Simulation summary

MgAg6Zn8 (space group R-3) / r2SCAN / ρλ along the worst axis: 16.3 ×10⁻¹⁶ Ω m²
hexagonal Hf3Pd2ZnAl3 (space group P-62m, #189) / r2SCAN / principal component of the electric field gradient at the hafnium site: -14.7 ×10²¹ V/m² / ηQ(Hf): 0.88 / size of the Hf NMR quadrupolar coupling CQ: 1201 MHz / maximum hafnium nuclear quadrupole resonance (NQR) frequency: 236 MHz / principal component of the electric field gradient at the palladium site: 3.65 ×10²¹ V/m² / ηQ(Pd): 0.00
tetragonal Ta2RuPt (space group P4/mmm, #123), 99Ru Mössbauer spectroscopy / r2SCAN / Ru Mössbauer isomer shift with respect to ruthenium metal: -0.08 mm/s / ruthenium nuclear quadrupole coupling e²Qq: 0.03 mm/s / principal component of the electric field gradient at the ruthenium site: 0.43 ×10²¹ V/m² / ηQ(Ru): 0.00
monoclinic TlCdVO4 (space group P21/m, #11) / r2SCAN+rVV10 / electron m* at 6° relative to the a axis: 1.3 mₑ / electron effective mass along b: 3.1 mₑ / electron mass 6° off the ab-plane normal: 4.1 mₑ
orthorhombic Y2IrAuIn4 (space group Amm2, #38) / r2SCAN / Ir–In nearest-neighbor distance: 2.74 Å / Au–In nearest-neighbor distance: 2.80 Å / Y–Ir nearest-neighbor distance: 3.04 Å / Y–Au nearest-neighbor distance: 3.05 Å
orthorhombic Hf2TiRh5 (space group Pbam, #55) / r2SCAN / reflectance at a wavelength of 450 nm: 48 % / reflectance at a wavelength of 550 nm: 50 % / reflectance at a wavelength of 633 nm: 53 % / reflectance at a wavelength of 650 nm: 53 %
tetragonal YPd4In6 (space group I-42m, #121) / r2SCAN / plasma energy: 3.30 eV / Fermi velocity vF (rms): 5.23 ×10⁵ m/s / product of electrical resistivity ρ and carrier mean free path λ: 25.7 ×10⁻¹⁶ Ω m² / lowest plasma frequency ωp: 3.02 eV / maximum plasma frequency: 3.44 eV / figure of merit ρλ along the optimal transport axis: 24.0 ×10⁻¹⁶ Ω m²
hexagonal PrNi5 (space group P6/mmm, #191) / r2SCAN / ratio of absorption cross-section to particle volume for a small sphere suspended in water at wavelengths of 400 to 700 nm: 16 μm²/μm³ / ratio of absorption cross-section to particle volume for a small sphere suspended in water at wavelengths of 700 to 1350 nm: 4.0 μm²/μm³
orthorhombic CsCuAlF6 (space group Pnma, #62) / r2SCAN / m*_DOS (electrons): 9.5 mₑ / effective conduction band density of states (300 K): 7.3e+20 cm^-3 / ΔE to next CB (same spin): 0.00 eV / hole mass: 13 mₑ / m*_DOS,h: 12 mₑ / effective density of states in the valence band at room temperature: 1e+21 cm^-3
V6AlSb (space group Pm-3) / r2SCAN / cell volume per atom: 14 A^3/atom
ZnTa2O6 (space group Pbcn) / r2SCAN / mean Bader effective charge QB of Zn: 1.43 e / mean Bader effective charge QB of Ta: 3.06 e / mean Bader effective charge QB of O: -1.26 e
triclinic SrVF6 (space group P-1, #2) / r2SCAN+U / hole mass 16° off the ab-plane normal: 19 mₑ
triclinic GdPSeS3 (space group P-1, #2) / r2SCAN+rVV10 / hull distance: 26 meV per atom / cohesive energy (E_coh): 4.44 eV/atom / D_calc: 4.04 g/cm3
tetragonal Ca2MgPt4Zn3 (space group P-4m2, #115) / r2SCAN / calculated E_gap with SO coupling: 0.00 eV
triclinic Rb2CdCr2O8·2H2O (space group P-1, #2) / r2SCAN / hole mass 19° off the ab-plane normal: 4.2 mₑ / hole effective mass at 31° from [1−10]: 4.9 mₑ / hole effective mass mh* at 14° from [010]: 12 mₑ
tetragonal Sc5RhIn4 (space group P4/mmm, #123) / r2SCAN / single-crystal elastic constant C11: 119 GPa / single-crystal elastic constant C12: 56.4 GPa / single-crystal elastic constant C13: 64.4 GPa / single-crystal elastic constant C33: 113 GPa / single-crystal elastic constant C44: 58.7 GPa / single-crystal elastic constant C66: 47.3 GPa